Task: estimate the Ziman's formula (on r2SCAN's electron-phonon coupling, with PBEsol's spin-orbit correction) result for tetragonal IrLaSi₃ (I4mm).
Answer: temperature coefficient of the phonon-limited resistivity at 300 K (r2SCAN, with any spin-orbit correction) 0.391 % per K

Q: What does Ziman's formula (on r2SCAN's electron-phonon coupling, with PBEsol's spin-orbit correction) give for orthorhombic PtZr₂Si₂ (Immm)?
A: The temperature coefficient of the phonon-limited resistivity at 300 K (r2SCAN, with any spin-orbit correction) is 0.384 % per K.

Q: What does Ziman's formula (on r2SCAN's electron-phonon coupling, with PBEsol's spin-orbit correction) give for trigonal HgSb₂ (P3̄m1)?
A: The temperature coefficient of the phonon-limited resistivity at 300 K (r2SCAN, with any spin-orbit correction) is 0.340 % per K.

Q: What does Ziman's formula (on r2SCAN's electron-phonon coupling, with PBEsol's spin-orbit correction) give for rhombohedral ZrHfN₂ (R3̄m)?
A: The temperature coefficient of the phonon-limited resistivity at 300 K (r2SCAN, with any spin-orbit correction) is 0.409 % per K.

Q: What does Ziman's formula (on r2SCAN's electron-phonon coupling, with PBEsol's spin-orbit correction) give for ThNbSi3 (P63/mmc)?
A: The temperature coefficient of the phonon-limited resistivity at 300 K (r2SCAN, with any spin-orbit correction) is 0.396 % per K.

Q: What does Ziman's formula (on r2SCAN's electron-phonon coupling, with PBEsol's spin-orbit correction) give for hexagonal ZnIr₃ (P6₃/mmc) (spin-orbit: if heavy)?
A: The temperature coefficient of the phonon-limited resistivity at 300 K (r2SCAN, with any spin-orbit correction) is 0.347 % per K.

Task: estimate the Ziman's formula (on r2SCAN's electron-phonon coupling, with PBEsol's spin-orbit correction) result for rhombohedral BeCu₄Hf (R3m).
Answer: temperature coefficient of the phonon-limited resistivity at 300 K (r2SCAN, with any spin-orbit correction) 0.386 % per K

Task: estimate the Ziman's formula (on r2SCAN's electron-phonon coupling, with PBEsol's spin-orbit correction) result for tetragonal Sn₂AgTh (I4/mmm).
Answer: temperature coefficient of the phonon-limited resistivity at 300 K (r2SCAN, with any spin-orbit correction) 0.343 % per K

Q: What does Ziman's formula (on r2SCAN's electron-phonon coupling, with PBEsol's spin-orbit correction) give for orthorhombic PtPd₅Ca₄P₆ (Immm)?
A: The temperature coefficient of the phonon-limited resistivity at 300 K (r2SCAN, with any spin-orbit correction) is 0.366 % per K.

Q: What does Ziman's formula (on r2SCAN's electron-phonon coupling, with PBEsol's spin-orbit correction) give for tetragonal Sn₃PdBa (I4mm) (spin-orbit: if heavy)?
A: The temperature coefficient of the phonon-limited resistivity at 300 K (r2SCAN, with any spin-orbit correction) is 0.345 % per K.

Q: What does Ziman's formula (on r2SCAN's electron-phonon coupling, with PBEsol's spin-orbit correction) give for rhombohedral In₃Te₂ (R3̄m)?
A: The temperature coefficient of the phonon-limited resistivity at 300 K (r2SCAN, with any spin-orbit correction) is 0.341 % per K.

Task: estimate the Ziman's formula (on r2SCAN's electron-phonon coupling, with PBEsol's spin-orbit correction) result for A15 SnMo₃.
Answer: temperature coefficient of the phonon-limited resistivity at 300 K (r2SCAN, with any spin-orbit correction) 0.372 % per K

Q: What does Ziman's formula (on r2SCAN's electron-phonon coupling, with PBEsol's spin-orbit correction) give for cubic TcTa (Pm3̄m)?
A: The temperature coefficient of the phonon-limited resistivity at 300 K (r2SCAN, with any spin-orbit correction) is 0.378 % per K.

Task: estimate the Ziman's formula (on r2SCAN's electron-phonon coupling, with PBEsol's spin-orbit correction) result for orthorhombic W₃B₂ (Cmmm) (spin-orbit: if heavy).
Answer: temperature coefficient of the phonon-limited resistivity at 300 K (r2SCAN, with any spin-orbit correction) 0.384 % per K

Task: estimate the Ziman's formula (on r2SCAN's electron-phonon coupling, with PBEsol's spin-orbit correction) result for Pb5Se6 (C2/m).
Answer: temperature coefficient of the phonon-limited resistivity at 300 K (r2SCAN, with any spin-orbit correction) 0.341 % per K

Q: What does Ziman's formula (on r2SCAN's electron-phonon coupling, with PBEsol's spin-orbit correction) give for tetragonal CuZr₂Sb₃ (P4̄m2)?
A: The temperature coefficient of the phonon-limited resistivity at 300 K (r2SCAN, with any spin-orbit correction) is 0.353 % per K.

Task: estimate the Ziman's formula (on r2SCAN's electron-phonon coupling, with PBEsol's spin-orbit correction) result for orthorhombic PbZr₃O (Cmcm).
Answer: temperature coefficient of the phonon-limited resistivity at 300 K (r2SCAN, with any spin-orbit correction) 0.362 % per K

Task: estimate the Ziman's formula (on r2SCAN's electron-phonon coupling, with PBEsol's spin-orbit correction) result for orthorhombic Zn₂AuZr (Cmcm).
Answer: temperature coefficient of the phonon-limited resistivity at 300 K (r2SCAN, with any spin-orbit correction) 0.350 % per K

Q: What does Ziman's formula (on r2SCAN's electron-phonon coupling, with PBEsol's spin-orbit correction) give for cubic PbLa₃N (Pm3̄m)?
A: The temperature coefficient of the phonon-limited resistivity at 300 K (r2SCAN, with any spin-orbit correction) is 0.356 % per K.

Task: estimate the Ziman's formula (on r2SCAN's electron-phonon coupling, with PBEsol's spin-orbit correction) result for tetragonal Ta₃Te₂ (I4/mmm).
Answer: temperature coefficient of the phonon-limited resistivity at 300 K (r2SCAN, with any spin-orbit correction) 0.349 % per K

Task: estimate the Ziman's formula (on r2SCAN's electron-phonon coupling, with PBEsol's spin-orbit correction) result for orthorhombic IrGe (Pnma).
Answer: temperature coefficient of the phonon-limited resistivity at 300 K (r2SCAN, with any spin-orbit correction) 0.348 % per K

Q: What does Ziman's formula (on r2SCAN's electron-phonon coupling, with PBEsol's spin-orbit correction) give for Sc5Sb4S (I4/m) (spin-orbit: if heavy)?
A: The temperature coefficient of the phonon-limited resistivity at 300 K (r2SCAN, with any spin-orbit correction) is 0.359 % per K.

Task: estimate the Ziman's formula (on r2SCAN's electron-phonon coupling, with PBEsol's spin-orbit correction) result for AlHf₂C MAX phase (P6₃/mmc).
Answer: temperature coefficient of the phonon-limited resistivity at 300 K (r2SCAN, with any spin-orbit correction) 0.388 % per K

Task: estimate the Ziman's formula (on r2SCAN's electron-phonon coupling, with PBEsol's spin-orbit correction) result for orthorhombic AgCu₄Pt₃ (Pmmm) (spin-orbit: if heavy).
Answer: temperature coefficient of the phonon-limited resistivity at 300 K (r2SCAN, with any spin-orbit correction) 0.349 % per K